Calculated properties

crystal & method & a-axis length [Å] & experiment \\
\hline
B1 SrO & AM05 & 5.142 & a = 5.16 Å (cubic) \\